Computed values

gaseous Ga(SiMe3)Cl2⁻, doublet, anion of: dichloro(trimethylsilyl)gallium | ωB97X-D3(BJ) | Ga–Si separation 2.420 angstrom | Ga–Cl distance (center to ligand) 2.291 angstrom | θ_Cl-Ga-Cl 105 degrees | smallest ∠(Cl–Ga–Si) 104 degrees | ∠(Cl–Ga–Si)_max 105 degrees